Simulation summary

We ran r2SCAN meta-GGA on Al1 Tb3 (#221) and found that its formation energy is -0.23 eV/atom.
When Cu2MgSnSe4 (I-4) is calculated with the study of doping limits (r2SCAN+rVV10, against HSE06's band edges), the n-type Fermi-level pinning position below the conduction band edge is 0.365 eV and the VBM-referenced Fermi energy at the hole-doping limit is 0.16 eV.
When Ti1 W4 Zr1 (#216) is calculated with r2SCAN meta-GGA, the calculated VBM–CBM gap is 0.00 eV.
We ran r2SCAN meta-GGA on Ga3 Mg2 Mn1 (#63) and found that its calculated VBM–CBM gap is 0.00 eV.
When Er2 I2 O5 Ra3 (#139) is calculated with r2SCAN meta-GGA, the mass density is 7.73 g/cm³ and the formation energy with respect to competing phases is 26 meV/atom.
When the (010) facet of Ni1 O3 Si1 (#15) is calculated with r2SCAN+U, the surface energy γ is 1.22 J/m².
When LaSbO4 (C2/c) is calculated with HSE06 (on a learned potential's structures, which DFT didn't relax again where its forces were small, with any size correction from that potential's own relaxations, and in HSE06's lattice), the HSE06-calculated migration energy E_m of Cu_i along the easiest route is 0.353 eV.
We ran r2SCAN meta-GGA on Mo1 S3 Ti1 (#11) and found that its lowest antisite pair formation energy is 0.58 eV.
We ran r2SCAN+rVV10 on Hg1 Se2 Te1 (#12) and found that its B_0 is 34 GPa.
When the (121) facet of orthorhombic LaInO₃ is calculated with r2SCAN meta-GGA, the surface energy γ is 1.16 J/m².
We ran DD-r2SCANH with spin-orbit coupling on Ruddlesden–Popper K₂SrTa₂O₇ and found that its DD-r2SCANH minimum direct gap minus fundamental gap is 0.41 eV.
We ran r2SCAN meta-GGA on BaMn2P2 (I4/mmm) and found that its formation energy is -1.05 eV/atom.
We ran r2SCAN meta-GGA on the (21-30) surface of LuFe4B (P6/mmm) and found that its surface energy γ is 2.40 J/m².
When defect chalcopyrite ZnGa₂Te₄ (#82) is calculated with DD-r2SCANH with spin-orbit coupling, the DD-r2SCANH minimum direct gap minus fundamental gap is 0.21 eV.
We ran r2SCAN meta-GGA on As1 Au1 O4 (#15) and found that its cell volume per atom is 15.3 A^3/atom.
We ran r2SCAN meta-GGA on CsIO3 (R3m) and found that its B_0 is 23 GPa.
We ran PBE0 on monoclinic Li₂ZrO₃ (#15) and found that its net magnetization is 0.00 μ_B/atom.
We ran r2SCAN+rVV10 on the (110) facet of Cs1 In1 Se3 Zn1 (#63) and found that its surface energy γ is 0.38 J/m².
We ran r2SCAN, of the electrons alone, at long wavelengths on Ga1 O4 Ta1 (#30) and found that its birefringence Δn is 0.094 and its refractive index n is 2.172.
We ran r2SCAN meta-GGA on the (011) facet of Cu1 Na2 O2 (#71) and found that its surface energy γ is 0.60 J/m².
We ran r2SCAN+rVV10, against HSE06's band edges on bismuth substituting for tellurium (Bi_Te) in Mg4 S1 Te3 (#25) and found that its donor transition level below the conduction band minimum is 2.03 eV, its acceptor ionisation energy (E_A − E_V) is 1.42 eV and its depth of the deepest CTL from the closest band edge is 1.23 eV.
When Ca3 O12 Sr1 Ti4 (#6) is calculated with HSE06 hybrid DFT, the calculated VBM–CBM gap is 3.90 eV.
When a helium interstitial (Heᵢ) in C1 Ga1 Hf3 (#63) is calculated with r2SCAN meta-GGA, the binding energy of a single interstitial He atom is -2.69 eV, the V(host + one He atom) − V(host) is 4.6 Å³ and the change in total cell magnetisation on addition of one helium atom is 0.00 Bohr magnetons.
When the (001) facet of La2 Mo2 O9 (#1) is calculated with r2SCAN meta-GGA, the surface energy γ is 0.52 J/m².